Simulation summary

Compound  Space group  System  Functional  Remark  Result  experimental value
NiPt2Rh  P4/mmm, #123  -  optPBE-vdW  -  volume 14.4 Å³ per atom  -
Cs2Ag3H5  C2/m, #12  -  r²SCAN+D4  -  hole mass (harmonic mean over directions) 1.256 m_e  -
NaBO2  I-42d  -  HLE17  -  mean electron mass 0.58 electron masses  -
ordered Cs0.5K0.5Br  Fm-3m, #225  on the lattice of RbKBr2  DFT (LDA)  -  calculated band gap 4.77 eV  -
Sr2IrZn  Amm2, #38  -  PET-MAD-S 1.6 (machine-learned potential)  -  energy of formation -0.32 eV per atom  -
La2NiO2  I4/mmm, #139  on the lattice of La2NiN2  hybrid DFT (HSE06)  without LO-TO splitting  top optical phonon 541 cm⁻¹  -
cobalt carbodiimide  P63/mmc, #194  -  hybrid DFT (HSE06)  -  energy of formation 0.29 eV per atom  -
ZnCdSn3O8  Cm, #8  +1% uniaxial strain along [010]  PET-MAD-S 1.6 (machine-learned potential)  -  energy relative to the unstrained cell 0.900 meV/atom; uniaxial stress, positive in tension 2.256 GPa  -
YNiB2  Amm2, #38  +0.75% uniaxial strain along [100]  HSEsol  -  density of states within about 0.2 eV of the Fermi level 0.357 states/eV per atom; mean Fermi velocity 3.942 10⁵ m/s; energy relative to the unstrained cell 0.457 meV/atom; uniaxial stress, positive in tension 1.393 GPa  -
SrPbFeBiO6  F-43m, #216  on the lattice of SrPbFeNbO6  hybrid DFT (HSE06)  doubtful  calculated band gap 1.71 eV  -
lithium indium telluride  P-3m1, #164  +0.75% uniaxial strain along [11-20]  hybrid DFT (HSE06)  -  calculated smallest direct gap 1.512 eV; energy relative to the unstrained cell 0.234 meV/atom; uniaxial stress, positive in tension 0.368 GPa  unstrained LiInTe2 (tetragonal, I-42d): band gap 1.5 eV (direct)
Fr2NaGaCl6  Fm-3m, #225  -  DFT (r2SCAN)  -  static permittivity 7.6  -
vanadium diselenide  Pnma, #62  -  DFT (PBEsol)  -  density of states within about 0.4 eV of the Fermi level 0.551 states/eV per atom; spin polarisation near the Fermi level 44.96 %; largest spin moment on one atom 1.055 μB  -
pyrite-type GeN2  Pa-3, #205  -  hybrid DFT (HSE06)  -  calculated smallest direct gap 4.397 eV  -
ZrNbB4  Pmmm, #47  1 + 1 superlattice  DFT (PBEsol)  -  volume 9.6 Å³ per atom  -
NbSiC2  R3m, #160  -  PET-OMAD-S (machine-learned potential)  -  lowest optical phonon at the zone centre (negative if imaginary) 143.6 cm⁻¹  -